{"formula": "amorphous InGaZnO4 (cooled at 270 K/ps)", "case": "O atom (bonded to 3 In and 1 Ga; 2.52 Å from the defect) at an O vacancy holding one H (charge +1; as H on metal; the missing O was bonded to 2 In, 1 Ga and 1 Zn; nearest metals In at 2.0 Å, Zn at 2.2 Å, In at 2.8 Å, Ga at 3.3 Å and Ga at 3.5 Å)", "xc": "LAK on r2SCAN geometries", "remark": "such values missed their lab check; a learned potential made the glass; includes a lasting rearrangement of the glass", "¹⁷O quadrupole coupling C_Q (eQV_zz/h) [MHz]": -2.09}
{"formula": "SiMe2(NMe2)2 adsorbed on α-cristobalite SiO2(101) with 4.9 Si-CH3 per nm²", "case": "not dissociated, surface concentration 0.61E14 cm-2", "xc": "RPBE-D3//r2SCAN+rVV10", "remark": "not checked against measurements", "adsorbate binding energy Eb (more negative = stronger binding) [eV]": -0.53}
{"formula": "monoclinic hafnium dioxide", "case": "H in an interstitial position, charge state +1, C1 symmetry", "xc": "PBEsol at r2SCAN's lattice", "hydrogen–oxygen bond distance in the defect center [Å]": 0.999, "H···A distance (A = nearest acceptor faced by the defect H, here O) [Å]": 1.857}